With r2SCAN, we obtain for Bi substituting for S in a sheet of GdSI (1 in 12) (remark: doubtful) an electron affinity of 5.28 eV.

Calculations on the (010) surface of La2ZnTiO6 in P21/c (11.2 Å film) with r2SCAN yield an electron affinity of 2.61 eV.

Calculations on a sheet of Pt2SSe3 with HISS (remark: doubtful) yield an electron affinity of 4.42 eV.

With MS0, we obtain for the (11-20) surface of SrAg2SeTe in P3m1 (4.5 Å film) an electron affinity of 2.90 eV.

With PBEsol, we obtain for a (110)-oriented surface of BeZnTe2 in I-42d (film 4.1 angstroms in thickness) an electron affinity of 3.00 eV.

With HSE06, we obtain for a (010)-oriented surface of Mn2TiS4 in Cm (film 6.4 angstroms in thickness) (remark: doubtful) an electron affinity of 5.09 eV.

With r²SCAN+D3(BJ), we obtain for a (010)-oriented surface of Mg3ZnO4 in Cm (film 4.9 angstroms in thickness) an electron affinity of 2.64 eV.

Calculations on a (11-20)-oriented surface of InSiO3 in P-31m (film 9.5 angstroms in thickness) with r²SCAN+D4 yield an electron affinity of 4.44 eV.